Task: estimate the r²SCAN result for Nb4InSnC2 (space group P-6m2).
Answer: n(Sn 5s) per atom summed over filled states 1.3, Sn 5s-band center vs. EF (occupied states) -8.09 eV, n(Sn 5p) per atom summed over filled states 2.7, Sn 5p-band center vs. EF (occupied states) -3.82 eV, n(C 2p) per atom summed over filled states 3.1 and C 2p-band center vs. EF (occupied states) -4.73 eV

Q: What does r²SCAN give for In13Au9Ba4 (space group P-6m2, No. 187)?
A: The n(In 5p) per atom summed over filled states is 2.3 and the In 5p-band center vs. EF (occupied states) is -3.12 eV.

Task: estimate the r²SCAN result for α-Sn2Bi2O7 (space group Cc, No. 9).
Answer: n(Bi 6s) per atom summed over filled states 1.8, Bi 6s-band center vs. VBM (occupied states) -8.08 eV, n(Bi 6p) per atom summed over filled states 1.3, Bi 6p-band center vs. VBM (occupied states) -3.54 eV, n(Sn 5s) per atom summed over filled states 0.6 and Sn 5s-band center vs. VBM (occupied states) -6.60 eV

Task: estimate the r²SCAN result for RuMg2Y (space group Cmcm, No. 63).
Answer: n(Y 4d) per atom summed over filled states 2.3, Y 4d-band center vs. EF (occupied states) -1.90 eV, n(Ru 4d) per atom summed over filled states 8.0 and Ru 4d-band center vs. EF (occupied states) -1.64 eV

Q: What does r2SCAN+rVV10 give for AuCeBr6 (space group C2/m, No. 12)?
A: The n(Ce 5d) per atom summed over filled states is 2.0, the n(Ce 4f) per atom summed over filled states is 1.0, the Ce 4f-band center vs. VBM (occupied states) is -1.46 eV, the n(Au 5d) per atom summed over filled states is 9.4, the Au 5d-band center vs. VBM (occupied states) is -3.93 eV and the n(Br 4p) per atom summed over filled states is 5.2.

Task: estimate the r2SCAN+U result for Co2O3 (space group Pbcn, No. 60).
Answer: n(Co 3d) per atom summed over filled states 7.2, Co 3d-band center vs. VBM (occupied states) -2.00 eV, n(O 2p) per atom summed over filled states 4.9 and O 2p-band center vs. VBM (occupied states) -3.72 eV

Task: estimate the r2SCAN+rVV10 result for C13H12Cl2N4OPb (space group P-1, No. 2).
Answer: n(O 2p) per atom summed over filled states 4.6, O 2p-band center vs. VBM (occupied states) -3.61 eV, n(N 2p) per atom summed over filled states 3.4, N 2p-band center vs. VBM (occupied states) -4.76 eV, n(H 1s) per atom summed over filled states 0.7 and H 1s-band center vs. VBM (occupied states) -6.10 eV

Task: estimate the r²SCAN result for Tl2Pd (space group I4/mcm, No. 140).
Answer: n(Pd 4d) per atom summed over filled states 9.3, Pd 4d-band center vs. EF (occupied states) -2.85 eV, n(Tl 6s) per atom summed over filled states 1.4, Tl 6s-band center vs. EF (occupied states) -6.13 eV, n(Tl 6p) per atom summed over filled states 1.6 and Tl 6p-band center vs. EF (occupied states) -3.49 eV